First-principles data

DFT-r2SCAN gives rhombohedral PbGeF<sub>6</sub> (R-3) (remark: the crystal is unstable) an energy to give off F2 of 6.83 eV per molecule.
DFT-r2SCAN predicts that Cs2PtI4Cl2 (P42/mnm) has a magnetic moment of 0.00 μB per atom.
DFT-r2SCAN gives the (110) surface of CuTi2Te4 (Fd-3m) a surface energy of 0.46 J/m².
DFT-r2SCAN predicts that the (10-2) face of monoclinic calcium titanium vanadium nitride (Ca<sub>2</sub>TiVN<sub>4</sub>) (P2<sub>1</sub>/m) has a surface energy of 1.16 J/m².